Calculated properties

- Mo in Im-3m, #229, cleavage along a (100) plane decorated with H interstitials, 5.03 H per nm² or 1 per 2 primitive cells of the plane, neutral cell, cut between atomic planes 1.58 Å apart: RPBE on rescaled r²SCAN geometries (remark: may be of another magnetic state) change in the relaxed work of separation per H atom (its segregation energy from the crystal to the new surface, negative if it embrittles) -1.36 eV, relative change in the relaxed work of separation (from the pure crystal's) -18.2 %